formula; symmetry; system; theory; remark; result
NaAuBr2; R-3m; -; PBE; -; net magnetic moment μ 0.00 μB/atom
Th2B3C15; C2; -; the learned potential PET-MAD, at its own relaxed structure and not DFT's; -; "volume after relaxation with a machine-learning potential only 10.43 Å^3/atom; energy of formation from structural optimisation using only a machine-learning force field -0.089 eV atom⁻¹; MLIP hull distance at the MLIP-optimized geometry 142 meV atom⁻¹"
AgHg4O4F; P-1; -; r2SCAN+rVV10; -; formation energy from the elements -0.59 eV atom⁻¹
Cs2Mn4Sb3H; Amm2; -; r2SCAN+rVV10; -; formation energy from the elements -0.30 eV atom⁻¹
Cs6PtSeI2; P4mm; -; r2SCAN+rVV10; the crystal is unstable; decomposition energy for loss of solid I 3.33 eV per I atom
Li4Rh2PbGe; I-42d; -; PBE; -; formation energy from the elements -0.41 eV atom⁻¹
CaBeSiO4; P1; -; r2SCAN+U ΔSCF; -; Eu²⁺ Stokes shift 0.55 eV
CoOF; Pmmn; -; r2SCAN+U+rVV10; -; net magnetic moment μ 0.00 μB/atom
Mn2Fe2Ge; I4/mmm; transition: Néel; PBE linear response, mean field; -; linear-response MFA antiferromagnetic transition temperature T_N 1358 K
LiZnGaF6; P-31c; -; r2SCAN+U; -; formation energy from the elements -2.88 eV atom⁻¹
Y4MnFe3O12; P2_1/c; -; r2SCAN; -; "crystal density 5.70 g/cm³; E_hull (compound itself excluded from the hull) 3 meV atom⁻¹"
Rb2CrSnCl6; I4/mmm; -; r2SCAN+U+rVV10; the magnetic order is undecided; net magnetic moment μ 0.40 μB/atom